Computed values

LaScIn2N4 in C2/m by DFT-r2SCAN => ΔH_f -0.83 eV per atom
MgAl₂Se₄ in Cccm, No. 66 by DFT (LDA) (remark: doubtful: it includes the strain energy of another functional's geometry) => ΔH_f -0.85 eV per atom